{"compound": "baddeleyite-type HfO₂", "system": "Os_Hf center, q = +1, S = 3/2, approximately C1 symmetry", "method": "PBEsol on HSE06 geometries", "total spin population on the Hf atoms [electrons]": 0.09, "total spin population on the O atoms [electrons]": 0.99, "total spin population on the Os atoms [electrons]": 1.92}